DFT results

compound; symmetry; case; theory; remark; result
Au1 K2 P1; Cmcm; n-type conduction; r²SCAN + SOC; The undoped crystal's own electrons and holes change the coefficient by 10 μV/K or more up to 10¹⁸ per cm³ at 900 K, and the second set's often at heavier doping and lower temperature too. Those values hang on the gap, and on giving electrons and holes the same relaxation time. r2SCAN usually makes a gap too narrow. HSE06 gives these bands a gap of 1.41 eV; "(PF/τ)_max (300 K, abs(S) ≥ 100 μV/K) 3.8 ×10¹⁰ W/(m K² s); (PF/τ)_max (600 K, abs(S) ≥ 100 μV/K) 12 ×10¹⁰ W/(m K² s); (PF/τ)_max (900 K, abs(S) ≥ 100 μV/K) 29 ×10¹⁰ W/(m K² s)"
Au2SnS3; Cmc21; holes; r²SCAN + SOC; -; "highest power factor normalised by the relaxation time at 300 K 4.2 ×10¹⁰ W/(m K² s); highest power factor normalised by the relaxation time at 600 K 12 ×10¹⁰ W/(m K² s); highest power factor normalised by the relaxation time at 900 K 19 ×10¹⁰ W/(m K² s)"
AgHfVO5; C2/c; holes; r²SCAN + SOC; The holes are so heavy that they may hop rather than move in bands, which the calculation assumes; "highest power factor normalised by the relaxation time at 300 K 9.7 ×10¹⁰ W/(m K² s); highest power factor normalised by the relaxation time at 600 K 9.8 ×10¹⁰ W/(m K² s); highest power factor normalised by the relaxation time at 900 K 8.4 ×10¹⁰ W/(m K² s)"
Cs2AgBiCl6 double perovskite; Fm-3m; holes; r²SCAN + SOC; -; "highest power factor normalised by the relaxation time at 300 K 16 ×10¹⁰ W/(m K² s); highest power factor normalised by the relaxation time at 600 K 36 ×10¹⁰ W/(m K² s); highest power factor normalised by the relaxation time at 900 K 50 ×10¹⁰ W/(m K² s)"
Au1 Cs1 S1; Cmcm; n-type conduction; r²SCAN + SOC; -; "(PF/τ)_max (300 K, abs(S) ≥ 100 μV/K) 4.2 ×10¹⁰ W/(m K² s); (PF/τ)_max (600 K, abs(S) ≥ 100 μV/K) 12 ×10¹⁰ W/(m K² s)"
NaH; Fm-3m; electrons; HSE06 + SOC; -; "highest power factor normalised by the relaxation time at 300 K 17 ×10¹⁰ W/(m K² s); highest power factor normalised by the relaxation time at 600 K 46 ×10¹⁰ W/(m K² s); highest power factor normalised by the relaxation time at 900 K 83 ×10¹⁰ W/(m K² s)"
Ag1 Ba1 Se3 Y1; Cmcm; n-type conduction; r²SCAN + SOC; -; "highest power factor normalised by the relaxation time at 300 K 4.1 ×10¹⁰ W/(m K² s); highest power factor normalised by the relaxation time at 600 K 12 ×10¹⁰ W/(m K² s); highest power factor normalised by the relaxation time at 900 K 21 ×10¹⁰ W/(m K² s)"
tetragonal CsSrCl₃; -; n-type conduction; r²SCAN + SOC; -; "(PF/τ)_max (300 K, abs(S) ≥ 100 μV/K) 2.7 ×10¹⁰ W/(m K² s); (PF/τ)_max (600 K, abs(S) ≥ 100 μV/K) 7.5 ×10¹⁰ W/(m K² s); (PF/τ)_max (900 K, abs(S) ≥ 100 μV/K) 18 ×10¹⁰ W/(m K² s)"
AgNbO3; Cmcm; electrons; r²SCAN + SOC; -; (PF/τ)_max (300 K, abs(S) ≥ 100 μV/K) 21 ×10¹⁰ W/(m K² s)
Ba2 O3 Pd1; Immm; n-type conduction; HSE06 + SOC; -; "highest power factor normalised by the relaxation time at 300 K 15 ×10¹⁰ W/(m K² s); highest power factor normalised by the relaxation time at 600 K 43 ×10¹⁰ W/(m K² s); highest power factor normalised by the relaxation time at 900 K 68 ×10¹⁰ W/(m K² s)"
Cu2 S1 Se3 Sn1 Zn1; Cm; positive charge carriers (holes); r²SCAN + SOC; The undoped crystal's own electrons and holes change the coefficient by 10 μV/K or more up to 10¹⁹ per cm³ at 300 K, up to 10²⁰ at 600 K and up to 10²⁰ at 900 K, and the second set's often at heavier doping and lower temperature too. Those values, of which some even have their sign reversed, hang on the gap, and on giving electrons and holes the same relaxation time. r2SCAN usually makes a gap too narrow. HSE06 gives these bands a gap of 0.68 eV; "highest power factor normalised by the relaxation time at 300 K 14 ×10¹⁰ W/(m K² s); highest power factor normalised by the relaxation time at 600 K 43 ×10¹⁰ W/(m K² s); highest power factor normalised by the relaxation time at 900 K 70 ×10¹⁰ W/(m K² s)"
Mg2CdZn2S5; I-4m2; holes; HSE06 + SOC; -; "highest power factor normalised by the relaxation time at 300 K 12 ×10¹⁰ W/(m K² s); highest power factor normalised by the relaxation time at 600 K 31 ×10¹⁰ W/(m K² s); highest power factor normalised by the relaxation time at 900 K 54 ×10¹⁰ W/(m K² s)"
P1 S4 Sr1; P1̄; positive charge carriers (holes); HSE06 + SOC; -; "highest power factor normalised by the relaxation time at 300 K 4.5 ×10¹⁰ W/(m K² s); highest power factor normalised by the relaxation time at 600 K 12 ×10¹⁰ W/(m K² s); highest power factor normalised by the relaxation time at 900 K 17 ×10¹⁰ W/(m K² s)"
Ge1 Pt1 Se1; Pca2₁; n-type conduction; HSE06 + SOC; -; "(PF/τ)_max (300 K, abs(S) ≥ 100 μV/K) 6.7 ×10¹⁰ W/(m K² s); (PF/τ)_max (600 K, abs(S) ≥ 100 μV/K) 20 ×10¹⁰ W/(m K² s); (PF/τ)_max (900 K, abs(S) ≥ 100 μV/K) 44 ×10¹⁰ W/(m K² s)"
Cs4 H10 Mg3; Cmce; n-type conduction; r²SCAN + SOC; -; (PF/τ)_max (300 K, abs(S) ≥ 100 μV/K) 6.7 ×10¹⁰ W/(m K² s)
Ge5 La2 Ru3; Ibam; n-type conduction; HSE06 + SOC; -; "highest power factor normalised by the relaxation time at 300 K 9.1 ×10¹⁰ W/(m K² s); highest power factor normalised by the relaxation time at 600 K 7.0 ×10¹⁰ W/(m K² s); highest power factor normalised by the relaxation time at 900 K 3.1 ×10¹⁰ W/(m K² s)"
Li16 N8 O1 Ta2; R3̄; n-type conduction; r²SCAN + SOC; -; "highest power factor normalised by the relaxation time at 300 K 12 ×10¹⁰ W/(m K² s); highest power factor normalised by the relaxation time at 600 K 27 ×10¹⁰ W/(m K² s); highest power factor normalised by the relaxation time at 900 K 37 ×10¹⁰ W/(m K² s)"
Al1 As3 In2; I4̄m2; positive charge carriers (holes); HSE06 + SOC; -; "highest power factor normalised by the relaxation time at 300 K 7.2 ×10¹⁰ W/(m K² s); highest power factor normalised by the relaxation time at 600 K 25 ×10¹⁰ W/(m K² s); highest power factor normalised by the relaxation time at 900 K 47 ×10¹⁰ W/(m K² s)"
Br4 Nb1; C2/m; positive charge carriers (holes); r²SCAN + SOC; "The undoped crystal's own electrons and holes change the coefficient by 10 μV/K or more up to 10¹⁸ per cm³ at 600 K and up to 10¹⁹ at 900 K, and the second set's often at heavier doping and lower temperature too. Those values, of which some even have their sign reversed, hang on the gap, and on giving electrons and holes the same relaxation time. r2SCAN usually makes a gap too narrow. HSE06 gives these bands a gap of 1.75 eV; The holes are so heavy that they may hop rather than move in bands, which the calculation assumes"; "highest power factor normalised by the relaxation time at 300 K 4.3 ×10¹⁰ W/(m K² s); highest power factor normalised by the relaxation time at 600 K 2.6 ×10¹⁰ W/(m K² s); highest power factor normalised by the relaxation time at 900 K 2.8 ×10¹⁰ W/(m K² s)"
O8 P1 V1 Y2; I4̄m2; positive charge carriers (holes); HSE06 + SOC; -; "highest power factor normalised by the relaxation time at 300 K 11 ×10¹⁰ W/(m K² s); highest power factor normalised by the relaxation time at 600 K 26 ×10¹⁰ W/(m K² s); highest power factor normalised by the relaxation time at 900 K 36 ×10¹⁰ W/(m K² s)"
Be5 Se2 Te3; I4̄m2; positive charge carriers (holes); r²SCAN + SOC; -; "highest power factor normalised by the relaxation time at 300 K 4.6 ×10¹⁰ W/(m K² s); highest power factor normalised by the relaxation time at 600 K 15 ×10¹⁰ W/(m K² s); highest power factor normalised by the relaxation time at 900 K 28 ×10¹⁰ W/(m K² s)"
Sn(BF4)2; C2/m; electrons; r²SCAN + SOC; -; "highest power factor normalised by the relaxation time at 300 K 4.6 ×10¹⁰ W/(m K² s); highest power factor normalised by the relaxation time at 600 K 11 ×10¹⁰ W/(m K² s); highest power factor normalised by the relaxation time at 900 K 15 ×10¹⁰ W/(m K² s)"
Ba1 Ca1 O6 Zr2; Imm2; n-type conduction; HSE06 + SOC; -; "highest power factor normalised by the relaxation time at 300 K 15 ×10¹⁰ W/(m K² s); highest power factor normalised by the relaxation time at 600 K 47 ×10¹⁰ W/(m K² s); highest power factor normalised by the relaxation time at 900 K 80 ×10¹⁰ W/(m K² s)"
Mg1 P2 Si1; Pna2₁; n-type conduction; r²SCAN + SOC; -; "highest power factor normalised by the relaxation time at 300 K 27 ×10¹⁰ W/(m K² s); highest power factor normalised by the relaxation time at 600 K 59 ×10¹⁰ W/(m K² s); highest power factor normalised by the relaxation time at 900 K 77 ×10¹⁰ W/(m K² s)"